an O vacancy near the interface of Al2O3 on cation-terminated In0.5Ga0.5As(001), 4.5 Å into the amorphous Al2O3 from interface 2, the lower cation-terminated (001) face of In0.5Ga0.5As against Al2O3, at a site bonded to 3 Al
functional: hybrid DFT (HSE06)
remark: one site in one model; one charge is only metastable; this method missed its lab check
+1/0 CTL relative to the In₀.₅Ga₀.₅As VBM: 1.97 eV
trap level (+1/0) below E_C of In₀.₅Ga₀.₅As: -1.45 eV
ε(+1/0) − E_VBM, a-Al₂O₃: 4.09 eV
depth of the (+1/0) defect level below the conduction band edge of amorphous Al₂O₃: 1.35 eV